Calculated properties

* iodine substituted for one aluminum atom 5.5 Å beneath the aluminum-terminated (110) surface of gamma TiAl, hkl relative to the axes of the 4-atom unit cell: r2SCAN+rVV10 on rescaled rev-vdW-DF2 geometries (remark: the same calculation in rev-vdW-DF2 missed its lab check on pure metals; the slab may have a lower magnetic state) formation energy of substitutional I on the Al site relative to HI(g) − 1/2 H2(g) and Al(s) 2.47 eV
* one O atom filling a single Si vacancy in the top atomic layer of the Si-terminated (10-12) facet of NbSi2, relaxed O position: off-site: rev-vdW-DF2 (remark: this method missed its lab check on pure metals) substitution energy ΔE_sub (O reservoir: H2O gas minus H2, Si reservoir: solid Si) -0.43 eV, E_seg (vs. equivalent site 4.1 Å deep, negative when this site is preferred) -3.02 eV